{"formula": "amorphous Zn43Sn38Ga19 oxide", "xc": "r2SCAN+rVV10", "remark": "a learned potential made the glass", "gravimetric density [g/cm³]": 6.045, "elastic modulus [GPa]": 118, "average coordination number of the cations": 5.06, "avg. bond length [Å]": 2.015, "formation energy E_f [eV per atom]": -1.74}
{"formula": "AlZrOx glass (Al:Zr = 68:32)", "xc": "r2SCAN meta-GGA", "remark": "a learned potential made the glass", "low-frequency dielectric constant": 13.6}
{"formula": "Ag–Si–Se glass (21 at.% Ag, 25 at.% Si and 54 at.% Se)", "xc": "r2SCAN with HSE06's shift", "remark": "a learned potential made the glass", "refractive index at 1550 nm": 2.566}
{"formula": "La-Hf-O-N glass (cation ratio La:Hf = 85:15, N/(N+O) = 0.09)", "xc": "r2SCAN meta-GGA", "remark": "a learned potential made the glass", "low-frequency dielectric constant": 26.5}
{"formula": "amorphous Zr52Si48 oxide", "xc": "r2SCAN meta-GGA", "remark": "a learned potential made the glass", "low-frequency dielectric constant": 11.5}
{"formula": "Si0.662C0.13N0.208:H glass (23 at.% H, 2.206 g/cm3)", "xc": "r2SCAN+rVV10", "remark": "a learned potential made the glass", "elastic modulus [GPa]": 112, "avg. bond length [Å]": 2.049, "formation energy E_f [eV per atom]": -0.164, "P [GPa]": -1.0}
{"formula": "Sb–Te–S glass (13 at.% Sb, 60 at.% Te and 27 at.% S)", "xc": "r2SCAN with HSE06's shift", "remark": "a learned potential made the glass", "refractive index at 1550 nm": 4.271}
{"formula": "amorphous Zn41Sn32Ga27 oxide", "xc": "r2SCAN meta-GGA", "remark": "a learned potential made the glass", "low-frequency dielectric constant": 13.1}
{"formula": "SiMgBOx glass (Si:Mg:B = 63:30:7)", "xc": "r2SCAN+rVV10", "remark": "a learned potential made the glass", "gravimetric density [g/cm³]": 2.488, "elastic modulus [GPa]": 74.2, "average coordination number of the cations": 4.12, "avg. bond length [Å]": 1.749, "formation energy E_f [eV per atom]": -2.93}
{"formula": "Si-Y-Ca-O-N glass (cation ratio Si:Y:Ca = 55:36:9, N/(N+O) = 0.53)", "xc": "r2SCAN meta-GGA", "remark": "a learned potential made the glass", "low-frequency dielectric constant": 13.2}
{"formula": "La-Si-O-N glass (cation ratio La:Si = 51:49, N/(N+O) = 0.4)", "xc": "r2SCAN meta-GGA", "remark": "a learned potential made the glass", "energy of formation [eV per atom]": -2.564}
{"formula": "amorphous As46Ga9S45", "xc": "a learned potential", "specific mass [g/cm³]": 3.542, "atomic density (N) [atoms/nm³]": 38.66, "average coordination number": 2.676}
{"formula": "Ga–Sb–Te–Se glass (15 at.% Ga, 33 at.% Sb, 44 at.% Te and 8 at.% Se)", "xc": "r2SCAN+rVV10", "remark": "a learned potential made the glass", "gravimetric density [g/cm³]": 5.616, "elastic modulus [GPa]": 24.2, "average coordination number": 2.89, "avg. bond length [Å]": 2.764, "formation energy E_f [eV per atom]": -0.124}
{"formula": "Si-Y-Mg-Ta-O-N glass (cation ratio Si:Y:Mg:Ta = 44:28:20:8, N/(N+O) = 0.17)", "xc": "HSE06 hybrid DFT", "remark": "a learned potential made the glass", "calculated E_g (with band tails) [eV]": 4.59}
{"formula": "amorphous Ge29Se46S25", "xc": "r2SCAN with HSE06's shift", "remark": "a learned potential made the glass", "refractive index at 1550 nm": 2.278}
{"formula": "TiHfNbOx glass (Ti:Hf:Nb = 61:26:13)", "xc": "r2SCAN meta-GGA", "remark": "a learned potential made the glass", "low-frequency dielectric constant": 23.8}